Computed values

Q: What does r2SCAN with semicore states give for a Ga atom (bonded to 4 O at 1.83 to 1.85 Å) in amorphous In-Ga mixed oxide with a molar In-to-Ga ratio of 1:2 (defect-free, quenched sample 7) (remark: such values missed their lab check; a learned potential made the glass; the sign means little, as η is near 1)?
A: The gallium-71 quadrupolar coupling C_Q is 14.5 MHz.

Task: estimate the LAK on r2SCAN geometries result for a Ga atom (bonded to 4 O at 1.81 to 1.89 Å) in amorphous In-Ga oxide (In:Ga = 2:1) (defect-free, quenched sample 8) (remark: such values missed their lab check; a learned potential made the glass).
Answer: gallium-71 quadrupolar coupling C_Q 21.6 MHz

Q: What does r²SCAN give for a Ga atom (bonded to 4 O; 3.53 Å from the defect) at interstitial H (charge +1; as a hydroxyl; nearest metals Ga at 2.4 Å, In at 2.7 Å, Ga at 3.0 Å, Zn at 3.1 Å and Ga at 3.4 Å) in amorphous multicomponent oxide with In, Ga and Zn cations in a mole ratio of 1:4:1 (remark: such values missed their lab check; a learned potential made the glass)?
A: The gallium-71 quadrupolar coupling C_Q is 31.7 MHz and the quadrupole asymmetry parameter η is 0.43.

Task: estimate the LAK on r2SCAN geometries result for a Ga atom (with a share of the trapped electrons; neighbours O at 1.85, 1.89 and 2.02 Å; nearest metal In at 2.63 Å; 1.53 Å from the defect) at an O vacancy (charge 0; the missing O was bonded to 1 In and 2 Ga; nearest metals Ga at 1.5 Å, In at 1.9 Å, Ga at 2.2 Å, Ga at 3.4 Å and Ga at 3.5 Å) in amorphous multicomponent oxide with In, Ga and Zn cations in a mole ratio of 3:2:1 (remark: such values missed their lab check; a learned potential made the glass; the sign means little, as η is near 1).
Answer: gallium-71 quadrupolar coupling C_Q -22.4 MHz and quadrupole asymmetry parameter η 0.96

Task: estimate the HSE06 on r2SCAN geometries result for a Ga atom (bonded to 4 O; 3.37 Å from the defect) at an O vacancy (charge +2; the missing O was bonded to 3 Ga; nearest metals Ga at 2.2 Å, Ga at 2.3 Å, Ga at 2.3 Å, Ga at 3.4 Å and In at 3.4 Å) in amorphous In-Ga mixed oxide with a molar In-to-Ga ratio of 1:5 (remark: such values missed their lab check; a learned potential made the glass).
Answer: gallium-71 quadrupolar coupling C_Q -11.8 MHz

Q: What does LAK on r2SCAN geometries give for a Ga atom (bonded to 4 O at 1.84 to 1.87 Å) in amorphous Ga2O3 (a-Ga2O3) (defect-free, quenched sample 7) (remark: such values missed their lab check; a learned potential made the glass)?
A: The gallium-71 quadrupolar coupling C_Q is -11.1 MHz.

Task: estimate the HSE06 on r2SCAN geometries result for a Ga atom (bonded to 4 O; 3.98 Å from the defect) at interstitial H (charge +1; as a hydroxyl; nearest metals Zn at 2.4 Å, Zn at 2.6 Å, Zn at 2.8 Å, Ga at 2.9 Å and In at 3.0 Å) in amorphous multicomponent oxide with In, Ga and Zn cations in a mole ratio of 1:1:2 (remark: such values missed their lab check; a learned potential made the glass; includes a lasting rearrangement of the glass).
Answer: gallium-71 quadrupolar coupling C_Q 11.8 MHz

Task: estimate the r²SCAN result for a Ga atom (bonded to 5 O; 3.70 Å from the defect) at an O vacancy holding one H (charge -1; as H on metal; the missing O was bonded to 2 Ga and 1 Zn; nearest metals Ga at 1.6 Å, Ga at 1.6 Å, Zn at 2.3 Å, Ga at 2.9 Å and Ga at 3.1 Å) in amorphous Ga-Zn mixed oxide with a molar Ga-to-Zn ratio of 5:1 (remark: such values missed their lab check; a learned potential made the glass; metals trap two of the electrons; the sign means little, as η is near 1).
Answer: gallium-71 quadrupolar coupling C_Q 9.0 MHz and quadrupole asymmetry parameter η 1

Q: What does r²SCAN give for a Ga atom (neighbours O at 1.82, 1.82, 1.90 and 1.92 Å; nearest metal Ga at 2.65 Å; 3.52 Å from the defect) at an O vacancy (charge +2; the missing O was bonded to 2 Ga and 1 Zn; nearest metals Ga at 2.0 Å, Zn at 2.1 Å, Zn at 2.7 Å, Ga at 3.2 Å and Ga at 3.2 Å) in amorphous In-Ga-Zn oxide (In:Ga:Zn = 2:3:1) (remark: such values missed their lab check; a learned potential made the glass; includes a lasting rearrangement of the glass)?
A: The gallium-71 quadrupolar coupling C_Q is 19.2 MHz and the quadrupole asymmetry parameter η is 0.15.

Q: What does r2SCAN with semicore states give for a Ga atom (bonded to 6 O at 1.92 to 2.33 Å) in amorphous multicomponent oxide with In, Ga and Zn cations in a mole ratio of 3:1:1 (defect-free, quenched sample 8) (remark: such values missed their lab check; a learned potential made the glass)?
A: The gallium-71 quadrupolar coupling C_Q is 18.4 MHz.

Q: What does LAK on r2SCAN geometries give for a Ga atom (bonded to 4 O at 1.83 to 1.86 Å) in amorphous Ga-Zn mixed oxide with a molar Ga-to-Zn ratio of 1:1 (defect-free, quenched sample 7) (remark: such values missed their lab check; a learned potential made the glass)?
A: The gallium-71 quadrupolar coupling C_Q is -7.8 MHz.

Q: What does r²SCAN give for a Ga atom (bonded to 4 O; 3.48 Å from the defect) at interstitial H (charge -1; as H on metal; nearest metals Zn at 1.7 Å, Ga at 1.7 Å, Ga at 2.8 Å, Ga at 3.0 Å and Ga at 3.4 Å) in amorphous Ga-Zn oxide (Ga:Zn = 2:1) (remark: such values missed their lab check; a learned potential made the glass; usually not the lowest form at this charge)?
A: The gallium-71 quadrupolar coupling C_Q is -17.5 MHz and the quadrupole asymmetry parameter η is 0.40.

Q: What does HSE06 on r2SCAN geometries give for a Ga atom (bonded to 5 O; 3.96 Å from the defect) at interstitial H (charge -1; as a hydroxyl; nearest metals Ga at 2.4 Å, Ga at 2.6 Å, Ga at 2.6 Å, In at 2.7 Å and In at 3.4 Å) in amorphous In-Ga mixed oxide with a molar In-to-Ga ratio of 1:1 (remark: such values missed their lab check; a learned potential made the glass; metals trap two of the electrons, and in HSE06 such forms are almost never as stable as charge +1)?
A: The gallium-71 quadrupolar coupling C_Q is 16.3 MHz.

Q: What does LAK on r2SCAN geometries give for a Ga atom (bonded to 5 O; 2.77 Å from the defect) (the lower in coupling of 2 such) at interstitial H (charge +1; as a hydroxyl; nearest metals Ga at 2.3 Å, In at 2.6 Å, Ga at 2.8 Å, Ga at 2.8 Å and Ga at 2.9 Å) in amorphous multicomponent oxide with In, Ga and Zn cations in a mole ratio of 1:2:1 (remark: such values missed their lab check; a learned potential made the glass)?
A: The gallium-71 quadrupolar coupling C_Q is -21.6 MHz.

Task: estimate the HSE06 on r2SCAN geometries result for a Ga atom (bonded to 4 O; 3.60 Å from the defect) at an O vacancy holding two H (charge 0; as two H on metals; the missing O was bonded to 2 In, 1 Ga and 1 Zn; nearest metals In at 2.0 Å, Ga at 2.3 Å, Zn at 2.6 Å, In at 2.6 Å and Zn at 3.5 Å) in amorphous InGaZnO4 of low density (4.75 g/cm³) (remark: such values missed their lab check; a learned potential made the glass; includes a lasting rearrangement of the glass).
Answer: gallium-71 quadrupolar coupling C_Q -18.6 MHz

Task: estimate the LAK on r2SCAN geometries result for a Ga atom (bonded to 4 O; 3.13 Å from the defect) at interstitial H (charge -1; as H on metal; nearest metals Zn at 1.7 Å, Zn at 1.7 Å, Zn at 2.6 Å, Ga at 2.7 Å and Zn at 2.7 Å) in amorphous Ga-Zn mixed oxide with a molar Ga-to-Zn ratio of 1:2 (remark: such values missed their lab check; a learned potential made the glass; usually not the lowest form at this charge).
Answer: gallium-71 quadrupolar coupling C_Q 25.2 MHz